DFT results

Within r2SCAN fit to orders, Mn2Na2S3 (space group No. 15) (transition: Néel) is found to have a paramagnetic Curie temperature θ_p by total-energy mapping of magnetic orders of -1220 K.